{"compound": "underdense amorphous InGaZnO4 of density 4.75 g/cm³", "system": "O atom (bonded to 1 In, 1 Ga and 1 Zn; 3.56 Å from the defect) at interstitial H (charge +1; as a hydroxyl; nearest metals In at 2.7 Å, In at 2.8 Å, Zn at 2.9 Å, In at 3.2 Å and In at 3.6 Å)", "method": "r²SCAN", "remark": "such values missed their lab check; a learned potential made the glass; includes a lasting rearrangement of the glass", "C_Q(¹⁷O) [MHz]": 5.21, "ηQ": 0.22}
{"compound": "amorphous phase of In-Ga-Zn-O with 5:1:6 cation stoichiometry", "system": "O atom (bonded to 2 In and 1 Zn; to 2 In and 2 Zn without the defect; 1.45 Å from the defect) at an O vacancy holding two H (charge +2; as one H on metal and a hydroxyl; the missing O was bonded to 1 In and 3 Zn; nearest metals Zn at 1.8 Å, In at 2.0 Å, Zn at 2.4 Å, Zn at 2.4 Å and In at 3.6 Å)", "method": "HSE06 on r²SCAN geometries", "remark": "such values missed their lab check; a learned potential made the glass; includes a lasting rearrangement of the glass", "C_Q(¹⁷O) [MHz]": 3.00}
{"compound": "amorphous phase of In-Ga-Zn-O with 4:1:1 cation stoichiometry", "system": "O atom (bonded to 3 In; 3.46 Å from the defect) at an O vacancy holding two H (charge 0; as two H on metals; the missing O was bonded to 4 In; nearest metals In at 2.2 Å, In at 2.2 Å, In at 2.2 Å, In at 2.3 Å and In at 3.7 Å)", "method": "r²SCAN", "remark": "such values missed their lab check; a learned potential made the glass; includes a lasting rearrangement of the glass", "C_Q(¹⁷O) [MHz]": 4.73, "ηQ": 0.26}
{"compound": "amorphous In-Ga-Zn oxide (In:Ga:Zn = 4:2:3)", "system": "O atom (bonded to 2 In and 1 Zn; 2.67 Å from the defect) at an O vacancy (charge +2; the missing O was bonded to 4 In; nearest metals In at 2.3 Å, In at 2.3 Å, In at 2.6 Å, In at 2.6 Å and In at 3.3 Å)", "method": "r²SCAN", "remark": "such values missed their lab check; a learned potential made the glass", "C_Q(¹⁷O) [MHz]": 5.27, "ηQ": 0.17}